DFT results

compound & symmetry & system & theory & remark & result \\
\hline
trigonal ordered GeS0.8Se1.2 & P-3m1, #164 & - & LDA & - & density of states N(E) averaged over approximately E_F ± 0.4 eV 0.246 states/eV per atom \\
monoclinic Ta2WMoS8 & Cm, #8 & - & LDA & - & density of states N(E) averaged over approximately E_F ± 0.4 eV 0.413 states/eV per atom \\
orthorhombic MgCoO2 & Pmmm, #47 & - & AM05 & doubtful & density of states N(E) averaged over approximately E_F ± 0.4 eV 0.744 states/eV per atom \\
trigonal Co4Cu3Al7 & P3m1, #156 & uniaxial strain ε = +1.6% along [11-20] & r2SCAN & - & density of states N(E) averaged over approximately E_F ± 0.4 eV 0.434 states/eV per atom; spin polarization around the Fermi energy -29.05 %; largest local magnetic moment (spin contribution) 1.536 μ_B \\